Calculated properties

When YNiO₂ (P4/mmm) (fixed LaNiO₂ cell) is calculated with HSE06, the electronic DOS in a window of about ±0.2 eV centered on the Fermi energy is 0.059 states/eV per atom and the spin polarization P close to the Fermi level is 69.06 %. We ran PBEsol on ordered Fe₂CoSi₀.₅Ge₀.₅ (P4̄m2) and found that its electronic DOS in a window of about ±0.2 eV centered on the Fermi energy is 0.438 states/eV per atom, its spin polarization P close to the Fermi level is 38.14 % and its maximum site-projected spin moment is 2.641 μB. When BaPb₃ (Pm3̄m) is calculated with mBEEF (remark: doubtful), the electronic DOS in a window of about ±0.2 eV centered on the Fermi energy is 0.383 states/eV per atom and the average Fermi velocity is 4.455 10⁵ m/s. When Lu₂RuIr (Fm3̄m) (fixed Sc₂RuIr cell) is calculated with r2SCAN, the electronic DOS in a window of about ±0.2 eV centered on the Fermi energy is 0.351 states/eV per atom, the average Fermi velocity is 9.212 10⁵ m/s, the Hill-averaged shear modulus GH is 99.18 GPa, the modulus of elasticity (Hill average) is 261.2 GPa, the single-crystal elastic constant C11 is 366.4 GPa and the single-crystal elastic constant C12 is 172.8 GPa.